Simulation summary

Within GGA-PBEsol, the (11-20) surface of Fe2Si in P-3m1 (3.9 Å thick) is found to have a specific surface energy of 2.34 J/m2.
Neutral v(C) (next to 3 Ta and 3 V) in Ta4VCrC4 in R-3m (40-atom host supercell, chemical potentials taken from the elemental phases) was studied in r²SCAN, where its defect formation energy equals 1.67 eV.